DFT results

We ran r2SCAN with semicore states on an In atom (bonded to 6 O at 2.11 to 2.40 Å) in amorphous In-Zn oxide (In:Zn = 2:1) (defect-free, quenched sample 2) (remark: such values missed their lab check, which had only other elements; a learned potential made the glass) and found that its ¹¹⁵In nuclear quadrupole coupling constant (C_Q) is -201 MHz.

When the reaction Ru(dmbd)(CO)3 → Ru(dmbd)(CO)2* + CO (Ru(dmbd)(CO)3 = tricarbonyl(2,3-dimethylbutadiene)ruthenium) at a full inhibitor layer of acetylacetone (enol) (bound by Hacac + NH2* → C5H7O2* + NH3; 3.4 per nm²) on NH₂/NH-terminated amorphous Si₃N₄ (4.3 NH₂/nm², 4.3 NH/nm²) (1.16 nm² cell, gas at 10 Pa) is calculated with transition-state theory on r2SCAN+rVV10 (remark: not checked against measurements; a structure isn't fully relaxed; from a constrained structure, not a true saddle; its edge-sharing tetrahedra may be unusually reactive; one patch of a glass that a learned potential made; the final products' energy is unknown; the slab has a lower form; with estimated vibrations), the base-10 logarithm of the per-site net rate in s⁻¹ at 150 °C, assuming no competing reactions is -85.7, the base-10 logarithm of the per-site net rate in s⁻¹ at 250 °C, assuming no competing reactions is -69.4 and the base-10 logarithm of the per-site net rate in s⁻¹ at 350 °C, assuming no competing reactions is -58.3.

We ran HSE06 on r2SCAN geometries on a Zn atom (bonded to 4 O; 2.53 Å from the defect) at interstitial H (charge -1; as H on metal; nearest metals Zn at 1.8 Å, In at 1.9 Å, Zn at 2.5 Å, In at 2.7 Å and Ga at 3.3 Å) in amorphous oxide with a metal composition of In:Ga:Zn = 3:1:2 (remark: such values missed their lab check; a learned potential made the glass; usually not the lowest form at this charge; includes a lasting rearrangement of the glass) and found that its ⁶⁷Zn NQCC (C_Q) is 21.8 MHz.

When an O atom (bonded to 1 In, 2 Ga and 1 Zn; 2.58 Å from the defect) at an O vacancy holding two H (charge +2; as one H on metal and a hydroxyl; the missing O was bonded to 1 In, 1 Ga and 1 Zn; nearest metals Zn at 1.9 Å, Ga at 2.0 Å, In at 2.5 Å, Ga at 2.7 Å and Ga at 3.1 Å) in amorphous InGaZnO4 is calculated with HSE06 on r2SCAN geometries (remark: such values missed their lab check; a learned potential made the glass; the sign means little, as η is near 1), the ¹⁷O quadrupole coupling constant (C_Q) is 3.79 MHz.

When H₂ adsorbed at the bare (101) facet of anatase-phase TiO₂ (coverage 0.86 per nm², intact) is calculated with r2SCAN+rVV10, the net QTAIM charge of the adsorbate is 0.01 e and the change in vacuum level on adsorption is -0.12 eV.

When an O atom (bonded to 1 In and 2 Ga at 1.80 to 2.17 Å) in amorphous oxide with a metal composition of In:Ga:Zn = 4:2:3 (defect-free, quenched sample 2) is calculated with r2SCAN with semicore states (remark: such values missed their lab check; a learned potential made the glass), the ¹⁷O quadrupole coupling constant (C_Q) is 5.01 MHz.

When one added water molecule (whole or as two hydroxyls) in amorphous In-Ga oxide (In:Ga = 2:1) (at a site beside a void where it rests at charge 0 as two hydroxyls, with O bonded to Ga at 1.86 Å, In at 2.16 Å, and O bonded to Ga at 1.87 Å, In at 2.17 Å, Fermi level at the conduction band minimum, against water vapour) is calculated with HISS (remark: a learned potential made the glass; not checked against measurements, and a related check on crystals missed; without dispersion; one site in one model), the formation energy in charge state 0 is -0.93 eV.

We ran optB88-vdW//rev-vdW-DF2 on the reaction CH2CCH2* + O* → CH2CCH* + OH* on Ru(0001) (remark: the same calculation in rev-vdW-DF2 missed its lab check) and found that its ΔE‡ from the separately adsorbed reactants is 1.49 eV.

When the reaction Si3H8* → SiH3SiHSiH3* + H* on Si-terminated CoSi2(111) precovered with 6.3 CH2CHCH2 per nm² (1.12 nm² cell) is calculated with harmonic transition-state theory on rev-vdW-DF2 (remark: this method missed its lab check on clean surfaces' barriers; the surface itself rearranges; an adsorbed state may be short-lived; the search may have missed a lower arrangement of the layer; the barrier may be too low, as DFT didn't follow the whole path), the log₁₀(k_−1/s⁻¹), reverse step, per site with θ = 1 for each reacting adsorbate, T = 300 °C is 2.8.

When zinc-blende-type AlN alloyed with Ca and Hf at cation fractions of 25% and 25%, respectively (stress-free, one quasi-random Al24Ca12Hf12N48 cell) is calculated with r2SCAN+rVV10 (remark: the same calculation in HSE06 missed its lab check), the calculated band gap (counting any defect levels) is 1.69 eV.

We ran PW6B95-D3(BJ)//ωB97X-D3(BJ) on the gas-phase reaction MoOF4 + SiH(OSiH3)3 → MoH(O)F3 + SiF(OSiH3)3 (second reactant: a molecular model of a hydride; surface modeled: silica) (remark: not checked against measurements) and found that its ΔH of reaction at 298 K is -43.6 kJ mol⁻¹.

We ran transition-state theory on optB88-vdW//r2SCAN+rVV10 on the reaction O-H* + Hf(NMe2)4 → O-Hf(NMe2)3* + HNMe2 (Hf(NMe2)4 = tetrakis(dimethylamido)hafnium) at a full inhibitor layer of CF3COOH (bound by CF3COOH + OH* → C2O2F3* + H2O; 3.4 per nm²), less one molecule per cell, on a-SiO₂ slab with 4.1 surface OH per nm² (1.45 nm² cell, gas at 10 Pa) (remark: not checked against measurements; from a constrained structure, not a true saddle; one patch of a glass that a learned potential made; the slab has a lower form; with estimated vibrations) and found that its base-10 logarithm of the per-site net rate in s⁻¹ at 150 °C, assuming no competing reactions is 0.7, its base-10 logarithm of the per-site net rate in s⁻¹ at 250 °C, assuming no competing reactions is -0.4 and its base-10 logarithm of the per-site net rate in s⁻¹ at 350 °C, assuming no competing reactions is -1.2.